Calculated properties

When a Sr-on-K substitution (Sr$_{\mathrm{K}}$) in C2 Ca1 K2 O6 in R$\bar{3}$m (1 in 8) is calculated with DFT (r2SCAN), the total magnetic moment per cell is 1 Bohr magnetons and the largest atomic spin magnetic moment is 0.118 Bohr magnetons.

When an As-on-Se substitution (As$_{\mathrm{Se}}$) (site 3 of 3) in a sheet of S1 Se3 Sn3 Te2 (11.1% As) is calculated with DFT (r2SCAN) (remark: doubtful: the k-mesh, or the interpolation on it, may be too coarse), the work function Φ is 5.7 eV.

When an As-on-Se substitution (As$_{\mathrm{Se}}$) in ordered InTe$_{0.25}$Se$_{0.25}$S$_{0.5}$ in P3m1 (under -1.5% of biaxial strain in the (0001) plane (on the ordered crystal's own axes), 1 in 4) is calculated with PBE+D3 (remark: doubtful), the total magnetic moment per cell is 0.145 Bohr magnetons and the largest atomic spin magnetic moment is 0.045 Bohr magnetons.

We ran DFT (LDA) on an atomically thin sheet of Hf1 Pt1 S2 Te2 in Pm (1 layer) and found that its work function Φ is 5.5 eV.

We ran PET-OMAD-S (machine-learned potential) on the (11-20) surface of SrCdZnAs2 in P3m1 (6.5 Å film) and found that its surface energy γ is 0.6 J m-2.

When O substituting for N (site 1 of 2) in β-Si3N4 in P63/m (1 in 16) is calculated with DFT (PBEsol), the average nearest-neighbor distance at the 3-coordinate dopant site is 1.807 Å and the atomic volume change ΔΩ/Ω$_{0}$ is 0.842 %.

When Cu3TaSe2S2 in Cmm2 is calculated with DFT (PBE), the average ε$_{∞}$ is 6.428 and the directionally averaged long-wavelength refractive index is 2.535.

We ran DFT (PBEsol) on the (10$\bar{1}$0) Ni1 Pt1 surface in R$\bar{3}$m (4.6 Å film) and found that its mean nearest-neighbour distance is 2.469 Å, its extent of the slab's atomic coordinates along the surface normal is 3.388 Å and its minimum atomic pair distance r$_{min}$ is 2.433 Å.

We ran DFT (PBEsol) on the (0001) Mn3 Pt1 surface in P6$_{3}$/mmc (6.0 Å film) (remark: doubtful) and found that its work function Φ is 5.3 eV.

We ran optB88-vdW on the (0 0 1) Mo2 W1 surface in Fmmm (13.3 Å film) (remark: doubtful: it includes the strain energy of another functional's geometry) and found that its surface energy γ is 3.0 J m-2.

We ran DFT (PBE) on the (11$\bar{2}$0) ordered AgCl$_{0.5}$Br$_{0.5}$ surface in R$\bar{3}$m (4.1 Å film) and found that its surface energy γ is 0.0 J m-2.

When Ga1 In1 S3 in R$\bar{3}$ is calculated with DFT (r2SCAN), the average ε$_{∞}$ is 8.492 and the directionally averaged long-wavelength refractive index is 2.914.

When ordered Ge$_{0.5}$Sn$_{0.5}$SiHfN$_{4}$ in Pm is calculated with DFT (PBE) (remark: doubtful), the directionally averaged hole effective mass (harmonic mean) is 1.677 m_e.

We ran DFT (r2SCAN) on the (0 1 0) ordered In$_{0.8}$Al$_{0.2}$Sb surface in Cm (6.9 Å film) and found that its surface energy γ is 0.5 J m-2.

We ran WC on a sheet of BC15 (far pair) and found that its work function Φ is 5.4 eV.

We ran DFT (LDA) on Ge1 Hf1 N8 Si4 in R3m and found that its average ε$_{∞}$ is 6.428 and its directionally averaged long-wavelength refractive index is 2.535.